{"compound": "Ti-Nb-Mo compound Ti₂NbMo₃", "space_group": "Amm2", "system": "(010) face, 8.7 Å film", "method": "HSE06 hybrid DFT", "DOS near E_F (about ±0.2 eV) [states/eV per atom]": 0.928}
{"compound": "Sc3ZnGa3Ge2", "space_group": "P-62m", "method": "r²SCAN+D3(BJ)", "DOS near E_F (about ±0.2 eV) [states/eV per atom]": 0.400}
{"compound": "LaCo4B4", "space_group": "P42/n", "system": "(001) surface, 3.8 Å film", "method": "WC", "DOS near E_F (about ±0.2 eV) [states/eV per atom]": 0.730}
{"compound": "Ir-Ni compound IrNi₂", "space_group": "I4/mmm", "method": "DFT (PBEsol)", "DOS near E_F (about ±0.2 eV) [states/eV per atom]": 1.752, "mean magnitude of the group velocity on the Fermi surface [10⁵ m/s]": 2.874}
{"compound": "TiV₂WN₂ (titanium vanadium tungsten nitride)", "space_group": "Imm2", "system": "(100) face, 7.9 Å film", "method": "r²SCAN+SOC", "DOS near E_F (about ±0.2 eV) [states/eV per atom]": 0.675}
{"compound": "Ti-Au compound TiAu₄", "space_group": "I4/m", "system": "(101) face, 13.5 Å film", "method": "DFT (PBEsol)", "DOS near E_F (about ±0.2 eV) [states/eV per atom]": 0.536}
{"compound": "Cr2WMoN4", "space_group": "P-6m2", "system": "(11-20) surface, 5.6 Å film", "method": "HSE06 hybrid DFT", "DOS near E_F (about ±0.2 eV) [states/eV per atom]": 0.123, "spin polarization near the Fermi level [%]": 64.84, "largest atomic spin magnetic moment [μ_B]": 2.619}
{"compound": "Hf-Pd-Ag-In compound HfPdAgIn", "space_group": "F4̄3m", "method": "MGGAC", "DOS near E_F (about ±0.2 eV) [states/eV per atom]": 0.362, "mean magnitude of the group velocity on the Fermi surface [10⁵ m/s]": 5.430}
{"compound": "IrPtSi (iridium platinum silicide)", "space_group": "F4̄3m", "system": "(110) face, 11.9 Å film", "method": "r²SCAN+D3(BJ)-ATM", "DOS near E_F (about ±0.2 eV) [states/eV per atom]": 0.393}
{"compound": "Zr-Cu-Ga compound ZrCuGa", "space_group": "F4̄3m", "system": "(110) face, 12.5 Å film", "method": "r2SCAN meta-GGA", "DOS near E_F (about ±0.2 eV) [states/eV per atom]": 0.402}
{"compound": "Nb-W-Mo compound NbW₄Mo", "space_group": "C2/m", "system": "(100) face, 11.7 Å film", "method": "DFT (PBEsol)", "DOS near E_F (about ±0.2 eV) [states/eV per atom]": 0.682}
{"compound": "Mg-Pd-Ga compound Mg₂Pd₂Ga₃", "space_group": "C2/m", "method": "r²SCAN+SOC", "DOS near E_F (about ±0.2 eV) [states/eV per atom]": 0.252}
{"compound": "EuRu₂As₂ (europium ruthenium arsenide)", "space_group": "I4/mmm", "method": "r2SCAN meta-GGA", "DOS near E_F (about ±0.2 eV) [states/eV per atom]": 0.594, "spin polarization near the Fermi level [%]": 50.92, "largest atomic spin magnetic moment [μ_B]": 6.463}
{"compound": "Sr2PtIn6", "space_group": "P-3m1", "system": "(10-10) surface, 22.8 Å film", "method": "HSEsol", "DOS near E_F (about ±0.2 eV) [states/eV per atom]": 0.448}
{"compound": "W-Rh-Cu compound WRh₂Cu", "space_group": "I4/mmm", "method": "r²SCAN+SOC", "DOS near E_F (about ±0.2 eV) [states/eV per atom]": 0.423, "mean magnitude of the group velocity on the Fermi surface [10⁵ m/s]": 5.719}
{"compound": "Sc-Pt-Ga compound Sc₄Pt₃Ga", "space_group": "R3̄m", "system": "(112̄0) face, 11.6 Å film", "method": "r²SCAN+SOC", "DOS near E_F (about ±0.2 eV) [states/eV per atom]": 0.561}
{"compound": "La-Y-Ag-Zn compound LaYAgZn", "space_group": "P4mm", "system": "(110) face, 10.2 Å film", "method": "r²SCAN+SOC", "DOS near E_F (about ±0.2 eV) [states/eV per atom]": 0.911}
{"compound": "WAs (tungsten arsenide)", "space_group": "I4₁md", "system": "(110) face, 5.9 Å film", "method": "r2SCAN meta-GGA", "DOS near E_F (about ±0.2 eV) [states/eV per atom]": 0.531}
{"compound": "LuCoH₃ (lutetium cobalt hydride)", "space_group": "Cmcm", "method": "WC", "DOS near E_F (about ±0.2 eV) [states/eV per atom]": 0.225}
{"compound": "Ta-Pd-Cu compound TaPd₆Cu₅", "space_group": "Cmmm", "system": "(010) face, 5.9 Å film", "method": "r²SCAN+SOC", "DOS near E_F (about ±0.2 eV) [states/eV per atom]": 0.321}
{"compound": "Mg-La-Zn compound Mg₃La₂Zn₃", "space_group": "R3m", "method": "r²SCAN+SOC", "DOS near E_F (about ±0.2 eV) [states/eV per atom]": 0.436}
{"compound": "AuAsTe(110) surface", "space_group": "Pnma", "system": "8.5 Å film", "method": "DFT (PBEsol)", "DOS near E_F (about ±0.2 eV) [states/eV per atom]": 0.453}
{"compound": "Ga₃AlP₂Sb₂", "space_group": "P3m1", "method": "HSE06 hybrid DFT", "DOS near E_F (about ±0.2 eV) [states/eV per atom]": 0.015}
{"compound": "Y-Ru-Cu compound Y₅RuCu₄", "system": "thin (110)-oriented layer, about 7 Å thick, with Pd for the outermost Cu", "method": "r2SCAN meta-GGA", "DOS near E_F (about ±0.2 eV) [states/eV per atom]": 0.683}